Simulation summary

We ran PBE on KCa$_{2}$IO$_{6}$ (P-31m) and found that its net magnetic moment μ is 0.00 μB per atom.

When intermetallic RbCdBi (P6$_{3}$/mmc) is calculated with r2SCAN, the net magnetic moment μ is 0.00 μB per atom.